Calculated properties

In2AlGaTe4 (space group I-42m) | MACE-MPA-0 (machine-learned potential) | heat of formation -0.37 eV atom⁻¹
ScB₄N₅ (space group I-4m2) | HSE | wavenumber of the lowest-lying optical phonon at the Brillouin zone centre (negative if imaginary) -97.84 cm⁻¹